First-principles data

At the r2SCAN meta-GGA level, LiCu2TaO4 (space group C2/c, no. 15) shows an average volume per atom of 11.7 Å^3/atom.